DFT results

At the PET-OMAD-S (machine-learned potential) level, WAl$_5$ (space group P6$_3$22) shows an E$_f$ of -0.14 eV atom⁻¹. According to GW (G0W0 from PBE), HfTiO4 (space group I-4m2) has a theoretical band gap E$_g$ of 4.10 eV. When HfTiO4 (orthorhombic, Pbcn) is measured, the optical gap is 3.42 eV (nanostructure, nanocrystalline sputtered film, allowed indirect transition, optical transmission).